SrCaMg2Sn2 (space group P3m1), electrons by HSE06 + spin-orbit coupling -> maximum PF/τ at 300 K 4.8 ×10¹⁰ W/(m K² s), maximum PF/τ at 600 K 17 ×10¹⁰ W/(m K² s), maximum PF/τ at 900 K 34 ×10¹⁰ W/(m K² s)